{"formula": "Pt8LaCaB2", "sg": "P6/mmm, no. 191", "xc": "r2SCAN meta-GGA", "hyperbolic window width [eV]": 0.00, "average imaginary part of the interband relative permittivity (800–2500 nm)": 41}